{"formula": "ScNbO4", "sg": "C2/c", "case": "(010) surface, 15.7 Å film", "xc": "PBEsol", "remark": "doubtful: the cells may differ in a second way, such as a distortion that only some of them made, so their differences needn't come from the stated change", "ionisation energy [eV]": 6.83}